First-principles data

polar orthorhombic (Pca21) ZrO2 with Sb on 18.8% of the cation sites and compensating vacancies on 4.69% of the O sites, fully relaxed, single Zr26Sb6O61 SQS by hybrid DFT (HSE06) (remark: not checked against measurements) => a-axis lattice parameter 5.357 Å, cell length b 5.103 Å, lattice parameter c 5.143 Å
[AlF2(H2O)4]⁺ + F⁻ ⇌ [AlF3(H2O)3] + H2O in water by DLPNO-CCSD(T)/CBS//B3LYP-D4 plus ωB97M-V/SMD solvation with no outer waters (remark: the same calculation in ωB97M-V/SMD missed its lab check; the method's mean absolute error on like measurements is 9.5 log units) => log10 of the stability constant at 25 °C 20.9